DFT results

crystal  symmetry  case  functional  remark  result
the gas-phase dissociation FeH2(CO)2 → FeH2(CO) + CO  -  -  r2SCAN-D4//ωB97X-D3(BJ)  not checked against measurements; a ground state's spin is unsure  bond dissociation energy at 0 K 2.05 eV
MoO₂Cl* dissociation to MoOCl* + O* on O/Mo(110) with an initial coverage of 8.0 O atoms/nm²  -  surface cell area 1.12 nm²  rev-vdW-DF2  this method missed its lab check on clean surfaces' barriers; the layer rearranges into a higher form than its reference, and a lower one may exist; the barrier may be too high, as the path starts above the reactants' lowest state; the saddle has no imaginary mode on a rigid slab  intrinsic activation energy of the surface step, from the adsorbed reactant 0.61 eV
a-In–Ga–Zn–O with cation ratio In:Ga:Zn = 10:1:1  -  Ga atom (bonded to 4 O; 3.03 Å from the defect) at interstitial H (charge -1; as H on metal; nearest metals In at 1.9 Å, In at 2.0 Å, Ga at 2.8 Å, Ga at 3.0 Å and In at 3.1 Å)  r²SCAN  such values missed their lab check; a learned potential made the glass; usually not the lowest form at this charge  C_Q (e²qQ/h) of ⁷¹Ga 8.6 MHz; EFG tensor asymmetry 0.65
decomposition of adsorbed SiH₃OCH(CH₂N(CH₃)₂)(CH₃) to adsorbed SiH₂OCH(CH₂N(CH₃)₂)(CH₃) and an adsorbed hydrogen atom on the silicon-terminated (111) surface of NiSi₂  -  -  harmonic transition-state theory on RPBE//rev-vdW-DF2  it probably has a faster way to split; the reactant is unbound in this method, so this means little  log₁₀ of the forward rate constant k_f (s⁻¹) at 200 °C 3.2; log₁₀ of the forward rate constant k_f (s⁻¹) at 300 °C 4.8; log₁₀ of the forward rate constant k_f (s⁻¹) at 400 °C 5.9
gaseous H2O2  -  name: hydrogen peroxide  ωB97M-V//ωB97X-D3(BJ)  -  energy of the optimised cation relative to the vertically ionised molecule -1.12 eV
(0001) surface of ruthenium with every fcc hollow occupied by one hydrogen atom  -  C atom (in C9H24NO3Si, which has no bond to the surface; bonded to 2 H, N and C) of reacted (3-aminopropyl)triethoxysilane (turned into C9H24NO3Si (with H from the slab, with no bond to the surface)), areal coverage of 0.63 per square nanometer  r2SCAN ΔSCF on r2SCAN+rVV10 geometries  not checked against measurements; other products may be lower  initial-state part of the C 1s shift (relative to C bonded to 2 H, N and C in gaseous APTES, after adding the adsorbate-free surface's work function) 2.91 eV
bare Ge(001) slab with the (2×1) reconstruction  -  band of the Si-H stretch of SiH3 bonded to Si (the higher in wavenumber of 2 such; one mode per cell) at the reacting site after the step Si2H6(g) → Si2H5* + H* (at neighbouring atoms of two dimers in one row (bare Ge and bare Ge)), cell area 2.6 nm²  rev-vdW-DF2  not checked against measurements; the product may have lower forms  infrared intensity per cell for polarization perpendicular to the surface 1.2 km/mol
NiCuSb2  P-3m1  -  r²SCAN  not checked against measurements  total Fermi surface area, summed over both spins 26.3 Å⁻²; average carrier speed at the Fermi level 9.20 ×10⁵ m/s; N(E_F) 0.348 states/(eV atom)
wurtzite AlN  No. 186  silicon-for-nitrogen substitution (SiN), charge 0, spin 1/2, about C1 symmetry, nucleus: Al with 3 N at 1.86 to 1.89 Å and 1 Si at 2.27 Å, 2.27 Å from the atom with the most spin  HSE06  the isotropic part lacks core polarization  isotropic hyperfine parameter a for ²⁷Al 107 MHz; ²⁷Al anisotropic hyperfine constant b (A∥ = a + 2b) 18.3 MHz
second transition state in the aqueous cleavage of the Si-O bond of SiF2-O in the ring SiF2O(SiH2O)4 (a cluster model of SiO2) by HF  -  3 further explicit waters, etchant at 1 mol/L, associative path; at this point: Si-O breaks and H transfer  ωB97M-V/SMD//B3LYP-D4  -  WBI(Si–O_leaving) 0.22; charge of the central Si in Knizia's intrinsic atomic orbital scheme 2.08 e; IAO-derived partial atomic charge on the O being displaced -0.88 e
HfZrO4  Pc  Si on Hf's site next to interstitial O, polar orthorhombic phase, Hf and Zr in alternate (001) planes, charge +2, on the O site with 2 Hf at 2.13 to 2.25 Å and 2 Zr at 2.13 to 2.26 Å, atom: O with 1 O at 1.47 Å, 1 Si at 1.74 Å, 1 Zr at 2.44 Å and 1 Hf at 2.89 Å, part of the defect  r²SCAN  -  net Bader charge on O in the ground state -0.82 e
gas-phase dissociation i-C3F7 → C3F6 + F  -  parent molecule: heptafluoroisopropyl radical  ωB97M-V//ωB97X-D3(BJ)  not checked against measurements  bond dissociation energy at 0 K 2.83 eV
gas-phase reaction SiHMe(OEt)2 + NH3 → SiH(NH2)(OEt)2 + CH4  -  -  transition-state theory on CCSD(T)//PBE0-D3(BJ)  not checked against measurements; the barrier from the reactants' complex may be much higher  log10 of the effective first-order rate constant in s⁻¹ for 100 Pa of coreactant at 200 °C -21.3; log10 of the effective first-order rate constant in s⁻¹ for 100 Pa of coreactant at 300 °C -17.3; log10 of the effective first-order rate constant in s⁻¹ for 100 Pa of coreactant at 400 °C -14.5
clean a-InGaZnO₄ slab  -  Ga atom (in C4H10Ga; bonded to 2 C, and to 2 O of the surface) of reacted GaEt3 (split into C4H10Ga (on O) and C2H5 (on Ga)), areal coverage of 0.86 per square nanometer  r2SCAN on r2SCAN+rVV10 geometries  one small patch, and a learned potential made the glass; other products may be lower  net Bader charge of the gallium atom in the ground state 1.45 e; net Bader charge of the core-ionized gallium atom, core-hole charge included 1.74 e; adsorbate's uptake of Bader electrons in response to core ionisation (overstates the charge transfer) 0.30
Ge-H cleavage reaction between the OH⁻ anion and SiGe in aqueous media (cluster model: Ge(SiH₃)₂F-H)  -  associative attack at 1 molar etchant, with 3 more water molecules included explicitly  LC-ωPBE-D3(BJ)/SMD//B3LYP-D4  this method missed its lab check; the change with temperature is unreliable; ωB97M-V's barriers for Ge and SiGe are far above those from measured etch rates  log10 of the pseudo-first-order Eyring rate constant per bond in s⁻¹ at 80 °C and 1 mol/L etchant -3.3
reaction cyclo[CH2CH2CH2CHCH]* → cyclo[CH2CH2CHCHCH]* + H* on Si-terminated C49-TiSi2(021) (axes a < c < b)  -  -  optB88-vdW//rev-vdW-DF2  not checked against measurements  reaction energy with each species adsorbed separately 0.34 eV